Computed values

r2SCAN gives PuIn2Sb in P4/mmm a net magnetization of 0.00 Bohr magnetons per atom.
r2SCAN+D4 gives hexagonal AsF₅ in P6₃/mmc a net magnetization of 0.00 Bohr magnetons per atom.
rev-vdW-DF2 predicts that orthorhombic K₂AuBi in Cmcm has a net magnetization of 0.00 Bohr magnetons per atom.
r2SCAN gives cubic Nb₃AuZn in P2₁3 a net magnetization of 0.00 Bohr magnetons per atom.
r2SCAN gives orthorhombic Cu₅Ge₂ in Cmcm a net magnetization of 0.00 Bohr magnetons per atom.
HSE06 predicts that ZnWO4 in P2/c has a net magnetization of 0.00 Bohr magnetons per atom.
r2SCAN+rVV10 gives orthorhombic CuHgSeI in Pna2₁ a net magnetization of 0.00 Bohr magnetons per atom.
r2SCAN+rVV10 gives NaBeAs in P63/mmc a net magnetization of 0.00 Bohr magnetons per atom.